DFT results

CuPtAgAl (space group F-43m) / BLYP / theoretical electronic band gap 0.00 eV
TaNb2Au3 (space group P4/mmm) / SG4 (remark: without LO-TO splitting) / ω_max(Γ) 189 cm-1